hexagonal TaWC2(10-10) surface (P63/mmc); r2SCAN meta-GGA; surface energy per unit area: 2.22 J/m²
orthorhombic Ta3VNi2(021) surface (Fmm2); r2SCAN meta-GGA; surface energy per unit area: 2.86 J/m²
trigonal La2Ti3O9(10-10) surface (P-3c1); r2SCAN meta-GGA; surface energy per unit area: 1.07 J/m²
triclinic Al23VTe13S23(100) surface (P1); r2SCAN meta-GGA; surface energy per unit area: 0.52 J/m²
Ti2SnO6 (P42/mnm), (110) surface; r2SCAN meta-GGA; surface energy per unit area: 0.77 J/m²
KMnTe2 (I-4m2), (114) surface; r2SCAN meta-GGA; surface energy per unit area: 0.13 J/m²
tetragonal HfTiSiN4(210) surface (P4122); r2SCAN meta-GGA; surface energy per unit area: 1.72 J/m²
Sc2Pt2SnSb (P-4m2), (113) surface; r2SCAN meta-GGA; surface energy per unit area: 1.44 J/m²
orthorhombic RuSi(011) surface (Pnma); r2SCAN meta-GGA; surface energy per unit area: 2.02 J/m²
cubic PtAlSi(331) surface (F-43m); r2SCAN meta-GGA; surface energy per unit area: 1.49 J/m²
InGaSb2 (Pna21), (320) surface; r2SCAN meta-GGA; surface energy per unit area: 0.43 J/m²
CsBC8 (P63/mmc), (0001) surface; r2SCAN meta-GGA; surface energy per unit area: 0.22 J/m²
hexagonal Ag5Al(10-10) surface (P-62m); r2SCAN meta-GGA; surface energy per unit area: 1.08 J/m²
hexagonal Zr5CSb3(0001) surface (P63/mcm); DFT (PBEsol); surface energy per unit area: 1.50 J/m²
monoclinic NaCdAlP2(201) surface (P2/m); r2SCAN meta-GGA; surface energy per unit area: 0.58 J/m²
orthorhombic Li4Ta3W4Re3N16(210) surface (Amm2); DFT (PBEsol); surface energy per unit area: 2.33 J/m²